- gaseous FeOCl, name: chlorooxoiron: PBE0-D3(BJ)//ωB97X-D3(BJ) (remark: the quartet is spin-contaminated, so the true gap may differ much; a ground state's spin is unsure) electronic energy of the S = 3/2 state relative to the S = 5/2 state 0.31 eV